AuNiF6 (P3, no. 143) by GGA-PBEsol → formation energy -1.23 eV per atom